A Zn atom (neighbours O at 1.90, 1.98, 1.99 and 2.20 Å; nearest metal Zn at 3.06 Å; 2.6 Å from the defect) at interstitial H (charge +1; as a hydroxyl; nearest metals Zn at 2.6 Å, In at 2.6 Å, In at 2.7 Å, Zn at 2.9 Å and Zn at 3.1 Å) in low-density a-InGaZnO4 (ρ = 5.24 g/cm³) was studied in r2SCAN ΔSCF (remark: not checked against measurements; a learned potential made the glass; without the cell's charged background, about 0.2 eV higher per unit of positive charge), where its core-level Zn 2p binding-energy shift (relative to its element's mean in the defect-free film) equals 0.33 eV.

the Σ13 (31-40) twin boundary in WC-type MoP was studied in GGA-PBEsol (remark: not checked against measurements), where its grain boundary energy equals 1.214 J/m².

Within ωB97M-V/SMD//B3LYP-D4, the aqueous Si-Si bond oxidation reaction Si(SiH3)2(OH)-SiH3 + H2SO5 (cluster model of silicon) (1 mol dm⁻³ preassociated etchant, 3 further water molecules treated explicitly, oxidation in more than one elementary step) (remark: this method missed its lab check) is found to have a gas-phase electronic part of the Gibbs energy barrier at 25 °C of 45.9 kJ/mol, a continuum solvation part of the Gibbs energy barrier at 25 °C of -11.2 kJ/mol, a zero-point part of the Gibbs energy barrier at 25 °C of 2.7 kJ/mol, a thermal enthalpy part of the Gibbs energy barrier at 25 °C of -0.1 kJ/mol and an entropic (-TΔS) part of the Gibbs energy barrier at 25 °C of 55.0 kJ/mol.

Within r2SCAN meta-GGA, a Zn atom (bonded to 4 O; 3.73 Å from the defect) at an O vacancy holding one H (charge -1; as H on metal; the missing O was bonded to 1 In and 2 Ga; nearest metals Ga at 1.8 Å, Ga at 1.8 Å, In at 2.1 Å, Ga at 3.6 Å and Ga at 3.6 Å) in amorphous In-Ga-Zn oxide (In:Ga:Zn = 2:3:1) (remark: not checked against measurements; a learned potential made the glass; it may ionize in a larger cell; metals trap two of the electrons, and in HSE06 such forms are almost never as stable as charge +1; without the cell's charged background, about 0.2 eV higher per unit of positive charge; with the core hole its sign may differ) is found to have an initial-state Zn 1s binding-energy shift (relative to its element's mean in the defect-free film) of -0.02 eV and an initial-state Zn 1s binding-energy shift (relative to the same atom without the defect) of -0.30 eV.

Within rev-vdW-DF2, the reaction of adsorbed SiI with adsorbed H to give adsorbed HI and adsorbed Si on the Si-terminated (10-12) surface of NbSi2 (remark: the saddle is mainly another motion than the bond's breaking) is found to have a Si-I distance in the transition state (breaking bond) of 3.57 Å, a I-H distance in the transition state (forming bond) of 1.66 Å, a magnitude of the transition state's imaginary frequency (rigid slab) of 257 cm-1, a net Bader charge on the adsorbate in the transition state of -0.18 e and a zero-point correction to the forward barrier of -0.06 eV.

Within LAK on r2SCAN geometries, an O atom (bonded to 1 In and 3 Zn at 1.98 to 2.15 Å) in amorphous In-Zn oxide (In:Zn = 1:1) (defect-free, quenched sample 2) (remark: such values missed their lab check; a learned potential made the glass) is found to have a quadrupole coupling C_Q of ¹⁷O of 1.85 MHz.

the gas-phase reaction e + VO(OH) → OH⁺ + VO + 2e was studied in ωB97M-V//ωB97X-D3(BJ) (remark: not checked against measurements), where its thermochemical threshold energy at 0 K equals 17.54 eV.

an O vacancy with added 2 F near the interface of Al2O3 on Al0.25Ga0.75N(0001) (Al2O3/Al0.25Ga0.75N interface #2 (N-polar, (000-1)), 1.1 Å on the amorphous Al2O3 side) was studied in HSE06 hybrid DFT (remark: one site in one model; the defect moves or rebonds away from this site; not checked against measurements), where its binding energy (positive if bound) relative to 2 separate atoms of interstitial F 5.2 Å into the amorphous Al2O3 (Fermi level at mid-gap of Al0.25Ga0.75N) equals 3.21 eV and its binding energy (positive if bound) relative to 2 separate atoms of interstitial F 5.2 Å into the amorphous Al2O3 (Fermi level at the CBM of Al0.25Ga0.75N) equals -0.51 eV.

CH at an sulfur site in freestanding monolayer 2H-MoS2 was studied in r2SCAN+rVV10 (remark: such values missed their lab check), where its transition level above valence band (0/-1) equals 0.46 eV, its transition level below conduction band (0/-1) equals 1.31 eV and its transition level relative to the vacuum level (0/-1) equals -5.70 eV.

Within GGA-PBEsol, rutile-phase TiO2 with 2 substitutional Sn on the Ti sublattice per 8-formula-unit supercell (one quasi-random cell, stress-free, space group P1, the ideal rutile cell's axes a ≤ b, single domain at 0 K and fixed strain) (remark: the same calculation in r2SCAN+rVV10 missed its lab check; functionals disagree on how polar it is; the cell is polar, so this may be a frozen ferroelectric's response; undoped rutile TiO2 comes out much too soft) is found to have a mean static permittivity of 111, a static permittivity along a of 124, a static permittivity along b of 141 and a static permittivity along c of 67.2.

breakdown of CHNH already adsorbed on N/Ti-terminated TiN(100) into CH* and NH* was studied in rev-vdW-DF2 (remark: this method missed its lab check), where its activation barrier from the adsorbed reactant equals 1.72 eV.

a subsurface O interstitial in IrAl(110) (Al/Ir termination) (least strongly bound atom of the O adlayer (9.8 nm⁻², 5 per cell), lowest-energy site at a depth of 2.15 to 4.3 Å, other adatoms remaining on the surface) was studied in rev-vdW-DF2 (remark: a whole plane shifted sideways, so it may depend on the slab's size; metastable, as a structure with a displaced host atom lies lower), where its vibrational frequency of O in the fixed host (lowest of three modes) equals 382 cm⁻¹, its vibrational frequency of O in the fixed host (middle of three modes) equals 471 cm⁻¹ and its vibrational frequency of O in the fixed host (highest of three modes) equals 649 cm⁻¹.

Within r2SCAN+rVV10//rev-vdW-DF2, the reaction Ir(EtCp)(chd)(g) + 9/2 H2(g) → Ir(s) + 13/2 C2H4(g) (chd: 1,3-cyclohexadiene) (remark: this method missed its lab check, putting depositions too far uphill) is found to have an electronic reaction energy of 1.11 eV, a reaction free energy with each gas at 1 bar (200 °C) of -0.22 eV, a reaction free energy with each gas at 1 bar (300 °C) of -0.58 eV and a reaction free energy with each gas at 1 bar (400 °C) of -0.92 eV.

Within optB88-vdW//rev-vdW-DF2, the reaction NH3* + O* → NH2* + OH* on Ru/Si-terminated CsCl-type RuSi(110) (remark: the same calculation in rev-vdW-DF2 missed its lab check) is found to have an activation barrier from the separately adsorbed reactants of 0.77 eV.

the breaking of the germanium–germanium bond in GeH2(GeH3)-GeH3 (a molecular model of germanium) by the OH⁻ anion with the N(CH3)4⁺ cation in water (with 3 extra waters treated explicitly, 1 mol L⁻¹ preassembled etchant, direct pathway involving no adduct) was studied in LC-ωPBE-D3(BJ)/SMD//B3LYP-D4 (remark: this method missed its lab check; no saddle was found, so a constrained structure stands in for it), where its Gibbs energy of the first transition state relative to the separated reactants (Ge-O forms, Ge-Ge breaks and H transfer, 25 °C) equals 100.7 kJ/mol.

a free-standing (10-10) film of 3 cation layers cut from wurtzite (P63mc) AlN (bare) was studied in r2SCAN+rVV10 (remark: this method missed its lab check; it may have no barrier to the lower form; only metastable), where its change from the bulk in the spacing between cation layers 1 and 2 (counted from the surface, mean of both faces) equals -3.2 %.

Within r2SCAN meta-GGA, Sb-for-Si substitution at the (103)[010] symmetric tilt grain boundary in WSi2 with the C11b structure (solute coverage of one atom per 1.00 nm²) (remark: not checked against measurements) is found to have a Rice-Wang change in the work of separation per solute atom (negative if embrittling) (solute left where the cleavage finds it) of -2.33 eV, a change in the work of separation per area (solute left where the cleavage finds it) of -0.37 J/m² and a free-surface segregation energy from a substitutional site in bulk WSi2 (negative if bound) (solute left where the cleavage finds it) of -2.77 eV.

A vacancy–Si defect pair (v_N–Si_N) in β-trisilicon tetranitride (charge +1, spin 1/2, on the N site with 3 Si at a mean 1.73 Å and the N site with 3 Si at a mean 1.74 Å, about C1 symmetry, nucleus: Si with 3 N at 1.73 to 1.74 Å, 3.02 Å from the atom with the most spin) was studied in DD-PBE0 on HSE06 geometries (remark: the isotropic part lacks core polarization), where its isotropic ²⁹Si hyperfine coupling a equals -303 MHz and its axial ²⁹Si hyperfine coupling b (A∥ = a + 2b) equals -24.4 MHz.

an O vacancy with added 2 F near the interface of Si4O5N2 on Si(001) (depth in a-Si4O5N2 = 0.3 Å, relative to interface 1) was studied in HSE06 hybrid DFT (remark: one site in one model; not checked against measurements), where its binding energy (positive if bound) relative to 2 separate atoms of interstitial F 4.7 Å into the amorphous Si4O5N2 (Fermi level at the VBM of Si) equals 3.94 eV, its binding energy (positive if bound) relative to 2 separate atoms of interstitial F 4.7 Å into the amorphous Si4O5N2 (Fermi level at mid-gap of Si) equals 2.81 eV and its binding energy (positive if bound) relative to 2 separate atoms of interstitial F 4.7 Å into the amorphous Si4O5N2 (Fermi level at the CBM of Si) equals 1.68 eV.

Within HSE06 hybrid DFT, F_O in amorphous In-Zn oxide (In:Zn = 2:1) (O site, originally CN = 4 with r(O–In) = 2.07, 2.15, 2.23, 2.52 Å) (remark: a learned potential made the glass; not checked against measurements; one site in one model; the ion has left its site, so it's more like an interstitial near a neutral vacancy) is found to have a transition level below conduction band (+1/-1) of -1.06 eV.

Within B2GP-PLYP-D3(BJ)//ωB97X-D3(BJ), the gas-phase dissociation Mg(O2CH)2 → Mg(O2CH) + O2CH (remark: not checked against measurements) is found to have a bond dissociation energy at 0 K of 5.75 eV.

H bound to the Ta vacancy in AlTa2C (space group P6_3/mmc, hexagonal) (H coordination: 1 Al + 2 Ta) was studied in r2SCAN+rVV10 on rescaled r2SCAN geometries (remark: not checked against measurements), where its binding energy of interstitial H to the vacancy (positive if they attract, without zero-point energy) equals 0.42 eV and its binding energy of interstitial H to the vacancy (positive if they attract, with zero-point energy from r2SCAN) equals 0.35 eV.

Within r2SCAN+rVV10, wurtzite AlN co-doped with Mg (25% of cation sites) and Sn (25% of cation sites) (0 GPa, Al24Mg12Sn12N48 quasirandom supercell, single configuration) is found to have an effective coordination number of Al of 3.9, a mean bond length of Al of 1.905 Å, an effective coordination number of Mg of 3.9, a mean bond length of Mg of 2.062 Å, an effective coordination number of Sn of 3.9 and a mean bond length of Sn of 2.054 Å.

A N–Li defect pair (N_O–Li_Ga) in beta-gallium sesquioxide (most stable geometry for each charge state) was studied in r2SCAN meta-GGA (remark: the supercell may bias an open shell's anisotropy; not checked against measurements), where its lowest principal value of the elastic dipole (positive if it expands the crystal) (charge +2, Fermi level at the valence band top) equals -1.8 eV, its middle principal value of the elastic dipole (positive if it expands the crystal) (charge +2, Fermi level at the valence band top) equals 1.9 eV and its highest principal value of the elastic dipole (positive if it expands the crystal) (charge +2, Fermi level at the valence band top) equals 10.9 eV.

Within PBE0-D3(BJ)//ωB97X-D3(BJ), the gas-phase dissociative electron attachment e⁻ + Si(nBu)F3 → Si(nBu)F2 + F⁻ (remark: not checked against measurements) is found to have a thermochemical threshold energy at 0 K of 3.56 eV.

Within r2SCAN+rVV10//rev-vdW-DF2, dissociation of adsorbed CH3NH into CH3N* and H* on Si-terminated Mo5Si3(110) (remark: not checked against measurements) is found to have a reaction energy (each species adsorbed separately) of -0.37 eV.

Within r2SCAN meta-GGA, an O atom (bonded to 2 In, 1 Ga and 1 Zn; 2.78 Å from the defect) at interstitial H (charge +1; as a hydroxyl; nearest metals Zn at 2.3 Å, In at 2.4 Å, Ga at 2.5 Å, Zn at 2.7 Å and In at 3.0 Å) in amorphous In-Ga-Zn oxide (In:Ga:Zn = 4:2:3) (remark: not checked against measurements; a learned potential made the glass; includes a lasting rearrangement of the glass; without the cell's charged background, about 0.2 eV higher per unit of positive charge; with the core hole its sign may differ) is found to have an initial-state O 1s binding-energy shift (relative to its element's mean in the defect-free film) of -0.09 eV and an initial-state O 1s binding-energy shift (relative to the same atom without the defect) of 0.00 eV.

Within PBEsol + non-self-consistent spin-orbit coupling, a free-standing 1.11 nm thick (110) film of Pt (space group Fm-3m) (8 atomic layers) is found to have a density of states at the Fermi level of 1.84 states/(eV atom).

Within r2SCAN+rVV10, one H2 molecule on free-standing monolayer h-BN with a single B vacancy (dissociated and chemisorbed) (remark: one such state, which may not be the lowest) is found to have a net spin moment of 1 μB.

Within ωB97M-V//ωB97X-D3(BJ), the reaction CH2CN⁺(g) → CHCN⁺(g) + H(g) (parent molecule: cyanomethyl radical) (remark: not checked against measurements) is found to have a dissociation energy at 0 K of 4.80 eV.

A Cl atom occupying an O lattice site in sinoite (disilicon dinitride oxide) was studied in r2SCAN with HSE06 band edges (remark: the carriers may be the host's own; the host's gap may be too narrow; the carriers probably lie mostly on the host's atoms; this method missed its lab check), where its transition level above valence band (+1/-1) equals 4.06 eV and its transition level below conduction band (+1/-1) equals 2.55 eV.

a polar o-phase (Pca21) Hf0.5Zr0.5O2 (101) film with 4 layers of metal ions and vacuum on both sides (adsorbate-free, polar along c, Hf and Zr ordered in alternate layers) was studied in LDA on r2SCAN+rVV10 geometries (remark: not checked against measurements), where its energy of the crystal that it was cut from relative to the bulk monoclinic (P21/c) phase equals 43.3 meV per cation and its vacuum level at the polarization's positive face minus that at its negative face equals -0.87 eV.